First-principles data

Calculations on Fm-3m Co2FeAl(100) on P-6m2 WC(10-10) with r2SCAN+rVV10 yield a work of interfacial separation of 6.00 J/m^2, a minimum atom–atom distance between film and substrate of 2.00 Å and a CPD of -1.29 eV.
With r2SCAN+rVV10, we obtain for a Rh(111)/trigonal La2O3(0001) stack a minimum atom–atom distance between film and substrate of 2.11 Å and an interface dipole potential of 1.39 eV.
Calculations on a MoSe2(0001)/GeSb2Te4(0001) stack with r2SCAN+rVV10 yield a work of interfacial separation of 0.284 J/m^2, a minimum atom–atom distance between film and substrate of 3.65 Å and an interface dipole potential of 0.0389 eV.
With r2SCAN+rVV10, we obtain for a Pd(111)/HgCdO2(11-1) stack, fit 2 (remark: this method failed a lab check: work of separation) a work of interfacial separation of 1.55 J/m^2.
With r2SCAN+rVV10 with HSE06 band edges, we obtain for the MgBe2N2(0001)/Cu2O(111) interface a ΔEv (MgBe2N2 relative to Cu2O) of -0.894 eV and a ΔEc (MgBe2N2 relative to Cu2O) of 2.58 eV.
Calculations on a BaAgP(0001)/ZnSe(111)A stack with r2SCAN+rVV10 yield a minimum atom–atom distance between film and substrate of 2.25 Å.
With r2SCAN+rVV10, we obtain for a NbP(101)/BeO(11-20) stack (remark: this method failed a lab check: work of separation) a work of interfacial separation of 0.709 J/m^2.
Calculations on Fm-3m PbS(111) on R-3c Al2O3(0001) with r2SCAN+rVV10 yield a work of interfacial separation of 1.04 J/m^2, a minimum atom–atom distance between film and substrate of 2.27 Å and an interface dipole potential of 0.292 eV.
Calculations on a TiGe2(111)/WSi2(001) stack, fit 3 with r2SCAN+rVV10 yield a work of interfacial separation of 2.59 J/m^2, a minimum atom–atom distance between film and substrate of 2.37 Å and a CPD of -0.158 eV.
Calculations on a Sb/amorphous HfSiO4 gate stack with r2SCAN with HSE06 band edges (remark: a learned potential made the glass; doubtful) yield a Schottky barrier Φp of 4.18 eV.
Calculations on monolayer arsenene on Ir(100) with r2SCAN+rVV10 (remark: the sheet didn't stay whole) yield an unrelaxed work of separation W_sep of 2.41 J/m^2, an out-of-plane spacing between the 2D layer and the electrode of 2.18 Å, a contact work function of 5.75 eV and a change in vacuum level upon adsorption of the 2D material of -1.07 eV.
Calculations on a Na(110)/NbAs2(20-1) stack, fit 2 with r2SCAN+rVV10 yield a work of interfacial separation of 1.46 J/m^2, a minimum atom–atom distance between film and substrate of 2.82 Å and a CPD of -2.17 eV.
Calculations on the RbLaS2(10-14)/Cu2O(110) interface with r2SCAN+rVV10 with HSE06 band edges yield a ΔEv (RbLaS2 relative to Cu2O) of -0.798 eV and a ΔEc (RbLaS2 relative to Cu2O) of 0.678 eV.
With r2SCAN+rVV10, we obtain for an YH2(111)/Al(111) stack a work of interfacial separation of 1.47 J/m^2, a minimum atom–atom distance between film and substrate of 2.09 Å and a CPD of -1.21 eV.
With r2SCAN+rVV10 with HSE06 band edges, we obtain for the Li2O(111)/NiFe2O4(011) [spinel (111)] interface a ΔEv (Li2O relative to NiFe2O4) of -0.490 eV and a ΔEc (Li2O relative to NiFe2O4) of 3.66 eV.
With r2SCAN+rVV10, we obtain for a CuRhO2(01-12)/monoclinic Ga2O3(100) stack a work of interfacial separation of 2.07 J/m^2, a minimum atom–atom distance between film and substrate of 1.95 Å and an interface dipole potential of 0.106 eV.